Calculated properties

Q: What does rev-vdW-DF2 give for solid Zn2(C9H18NS2)4 (C9H18NS2 has SMILES CCCCN(CCCC)C(=S)[S-]) (molecular crystal, space group P21/c, 4 formula units per primitive cell, an ordered model of a disordered crystal)?
A: The mean bond length ⟨d(Zn–S)⟩ is 2.375 Å, the nearest S–H distance between neighboring molecules is 2.60 Å, the shortest nonbonded H...H distance between molecules is 2.13 Å, the nearest C–H distance between neighboring molecules is 2.74 Å and the nearest Zn–C distance between neighboring molecules is 4.13 Å.

Q: What does rev-vdW-DF2 give for solid Zn(C8H16NS2)2 (C8H16NS2 has SMILES CCCN(C(=S)[S-])C(C)CC) (molecular crystal, space group P21/c, 4 formula units per primitive cell, an ordered model of a disordered crystal)?
A: The mean bond length ⟨d(Zn–S)⟩ is 2.359 Å, the shortest nonbonded S...S distance between molecules is 3.20 Å, the nearest S–H distance between neighboring molecules is 2.69 Å, the nearest C–H distance between neighboring molecules is 2.73 Å and the nearest Zn–C distance between neighboring molecules is 3.87 Å.

Q: What does rev-vdW-DF2 give for solid Zn(C7H9N)2(C5H9OS)2 (C7H9N has SMILES Cc1cncc(C)c1, C5H9OS has SMILES CC(C)(C)C(=O)[S-]) (molecular crystal, space group P-1, 2 formula units per primitive cell, an ordered model of a disordered crystal)?
A: The mean bond length ⟨d(Zn–S)⟩ is 2.305 Å, the mean bond length ⟨d(Zn–N)⟩ is 2.073 Å, the nearest O–H distance between neighboring molecules is 2.28 Å, the nearest C–H distance between neighboring molecules is 2.65 Å and the nearest S–H distance between neighboring molecules is 2.80 Å.

Q: What does rev-vdW-DF2 give for solid Zn2(C7H14NS2)4 (C7H14NS2 has SMILES CCCCCCNC(=S)[S-]) (molecular crystal, space group P-1, 1 formula unit per primitive cell)?
A: The mean bond length ⟨d(Zn–S)⟩ is 2.377 Å, the nearest S–H distance between neighboring molecules is 2.44 Å, the shortest nonbonded H...H distance between molecules is 2.17 Å, the shortest nonbonded S...S distance between molecules is 3.64 Å and the nearest Zn–C distance between neighboring molecules is 4.10 Å.